PBEsol on HSE06 geometries predicts that a N–vacancy defect pair (NC–VC) in 3C-carborundum (3C phase, 0 charge state, spin-1/2 state, near-Cs symmetry) has a total spin population on the C atoms of 0.36 electrons, a total spin population on the N atoms of 0.00 electrons and a total spin population on the Si atoms of 0.64 electrons.
PBEsol on HSE06 geometries predicts that a C–Mg defect pair (CO–MgSi) in α-quartz silicon(IV) oxide (q = -1, S = 1/2, approximately C1 symmetry) has a total spin population on the C atoms of 0.71 electrons, a total spin population on the Mg atoms of 0.01 electrons, a total spin population on the O atoms of 0.20 electrons and a total spin population on the Si atoms of 0.08 electrons.
PBEsol on HSE06 geometries gives a substitutional Mg dopant (MgC) in diamond (carbon) (charge state -1, total spin 1/2, approximate point group C3v) (remark: not a gapped ground state in this method) a total spin population on the C atoms of 0.93 electrons and a total spin population on the Mg atoms of 0.07 electrons.